Calculated properties

Within r2SCAN, zinc on the indium site (ZnIn) in In2Au5Pd (Pbam) (12.5% Zn substitution) is found to have a cell length a of 5.859 Å, a lattice parameter b of 11.62 Å, a length of lattice vector c of 4.170 Å, a mean distance between the dopant and its 12 nearest neighbours of 2.882 Å and a change in cell volume per atom of -1.240 %.